According to DFT (PBE), Li6CuSi2 (P3m1, no. 156) has a bulk modulus of 44 GPa. According to DFT (r2SCAN), YPtGe (P-62m, no. 189) has a volume of 19 Å³/atom.